formula & symmetry & case & functional & remark & result \\
\hline
PbCd₅S₃Se₃ & Cm & neutral interstitial lithium, 36 atoms/cell & r2SCAN meta-GGA & doubtful: the moment doesn't fit the electron count, so bands are partly filled on this k-mesh & cell spin magnetic moment 0.750 μ_B; largest on-site spin moment 0.118 μ_B \\
InAlCl₆ & - & selenium-on-chlorine substitution in a sheet, substituted fraction x = 1/24 & DFT (PBEsol) & - & cell spin magnetic moment 1 μ_B; largest on-site spin moment 0.595 μ_B \\
Mg2SiO4 & P-3m1 & Au substituting for Si, 1 in 6 & LDA+U & - & cell spin magnetic moment 1 μ_B; largest on-site spin moment 0.613 μ_B \\
Cs₂U₂O₇ (caesium diuranate) & C2/m & barium-on-cesium substitution, 16.7% Ba substitution & r2SCAN meta-GGA & - & cell spin magnetic moment 1 μ_B; largest on-site spin moment 0.401 μ_B \\
Mg₂MnCl₆ & - & sulfur-on-chlorine substitution (next to 1 Mg and 2 Mn) in a sheet, substituted fraction x = 1/18 & DFT (PBEsol) & - & cell spin magnetic moment 14 μ_B; largest on-site spin moment 4.419 μ_B \\
ScInTe₃ & Cc & manganese-on-scandium substitution, substituted fraction x = 1/6 & MS-PBEl & - & cell spin magnetic moment 4.076 μ_B; largest on-site spin moment 4.138 μ_B \\
CoTeI & - & neutral iodine vacancy in a sheet, 36 atoms/cell & DFT (PBEsol) & - & cell spin magnetic moment 1 μ_B; largest on-site spin moment 0.227 μ_B \\
CsNaC₂ & Pbcm & neutral sodium vacancy, 32 atoms/cell & DFT-LDA & - & cell spin magnetic moment 0.999 μ_B; largest on-site spin moment 0.082 μ_B \\
TiCu2Al & Fm-3m & V substituting for Ti, 25% V & WC & doubtful & cell spin magnetic moment 1.83 μ_B \\
GaAl₅P₂As₄ & P3m1 & neutral aluminum vacancy (site 2 of 5), 48 atoms/cell & HLE16 & doubtful: the moment doesn't fit the electron count, so bands are partly filled on this k-mesh & cell spin magnetic moment 1.224 μ_B; largest on-site spin moment 0.392 μ_B \\
O1-nickel(IV) oxide & P3̄m1 & cobalt-on-nickel substitution, substituted fraction x = 1/9 & rVV10 & - & cell spin magnetic moment 1 μ_B; largest on-site spin moment 0.653 μ_B \\
Zn₇SSe₆ & Imm2 & neutral zinc vacancy (site 2 of 4), 28 atoms/cell & optB88-vdW & doubtful & cell spin magnetic moment 0.165 μ_B; largest on-site spin moment 0.080 μ_B \\
Ca₂MnI₆ & - & tellurium-on-iodine substitution in a sheet, substituted fraction x = 1/24 & DFT (PBEsol) & - & cell spin magnetic moment 19 μ_B; largest on-site spin moment 4.501 μ_B \\
Sc₂Se₃ (scandium sesquiselenide) & - & lead-on-scandium substitution in a sheet, substituted fraction x = 1/14 & TASK & - & cell spin magnetic moment 1 μ_B; largest on-site spin moment 0.150 μ_B \\
KBi₂SbO₆ & R3 & neutral potassium vacancy, 40 atoms/cell & OFR2 & - & cell spin magnetic moment 1 μ_B; largest on-site spin moment 0.173 μ_B \\
Mn₂InTaO₆ & R3 & thallium-on-indium substitution, substituted fraction x = 1/4 & DFT (PBEsol) & - & cell spin magnetic moment 0.000 μ_B; largest on-site spin moment 4.114 μ_B \\
Ba₂YB₂O₆Cl & P2₁/m & strontium-on-yttrium substitution, substituted fraction x = 1/4 & r²SCAN+D3(BJ) & - & cell spin magnetic moment 0.999 μ_B; largest on-site spin moment 0.067 μ_B \\
TaCl₃Br & Immm & neutral chlorine vacancy (1-fold site), 30 atoms/cell & rVV10 & - & cell spin magnetic moment 1 μ_B; largest on-site spin moment 0.241 μ_B \\
Rb2MgMnF6 & Fm-3m & neutral F vacancy, 40-atom cell & DFT (PBEsol) & - & cell spin magnetic moment 19 μ_B; largest on-site spin moment 4.350 μ_B \\
β-magnesium molybdate & - & indium-on-molybdenum substitution (site 1 of 2), substituted fraction x = 1/4 & DFT (PBEsol) & - & cell spin magnetic moment 2.999 μ_B \\
MnCrF₅ & C2/c & aluminum-on-manganese substitution, substituted fraction x = 1/4 & DFT (PBEsol) & - & cell spin magnetic moment 28 μ_B; largest on-site spin moment 4.189 μ_B \\
HfSnPtS₆ & - & bismuth-on-platinum substitution in a sheet, substituted fraction x = 1/4 & DFT (PBEsol) & doubtful & cell spin magnetic moment 0.500 μ_B; largest on-site spin moment 0.046 μ_B \\
ScGa₃Al₃N₇ & R3m & zinc-on-gallium substitution (site 2 of 3), 16.7% Zn substitution & WC & doubtful: the moment doesn't fit the electron count, so bands are partly filled on this k-mesh & cell spin magnetic moment 0.707 μ_B; largest on-site spin moment 0.302 μ_B \\
MgFeAlO4 & Imma & neutral Al-on-Mg antisite, 28-atom cell & DFT (PBEsol) & doubtful & cell spin magnetic moment 0.001 μ_B; largest on-site spin moment 3.853 μ_B \\
BaAlSiF & P4/nmm & neutral Si vacancy, 32-atom cell & HISS & doubtful & cell spin magnetic moment 0.500 μ_B; largest on-site spin moment 0.033 μ_B \\
Hf₃ZrS₇Se & P3m1 & iodine-on-sulfur substitution (site 1 of 7), substituted fraction x = 1/28 & r2SCAN meta-GGA & doubtful & cell spin magnetic moment 0.124 μ_B; largest on-site spin moment 0.020 μ_B \\
CsAuF4 & C2/m & Co substituting for Au (site 2 of 2), 1 in 4 & WC & - & cell spin magnetic moment 2 μ_B; largest on-site spin moment 1.726 μ_B \\
Zr₅FeSb₃ & P6₃/mcm & bismuth-on-antimony substitution, substituted fraction x = 1/12 & DFT (PBEsol) & doubtful: the cell may not be fully relaxed & cell spin magnetic moment 3.84 μ_B; largest on-site spin moment 1.152 μ_B \\
Ga₃P₂As & P6₃mc & neutral arsenic vacancy, 36 atoms/cell & PBEsol+D3(BJ) & doubtful & cell spin magnetic moment 0.481 μ_B; largest on-site spin moment 0.046 μ_B \\
CuBC₄N₄ (copper(I) tetracyanoborate) & P4̄3m & gallium-on-nitrogen substitution, substituted fraction x = 1/16 & DFT-LDA & - & cell spin magnetic moment 2 μ_B; largest on-site spin moment 1.601 μ_B \\
CdZnS2 & Pmm2 & neutral Cd vacancy (site 1 of 2), 24-atom cell & DFT (PBEsol) & doubtful & cell spin magnetic moment 0.301 μ_B; largest on-site spin moment 0.037 μ_B \\
ZrSn₄S₆Se₄ & P3m1 & nitrogen-on-sulfur substitution (site 4 of 6), substituted fraction x = 1/18 & r²SCAN+rVV10 & - & cell spin magnetic moment 1 μ_B; largest on-site spin moment 0.775 μ_B \\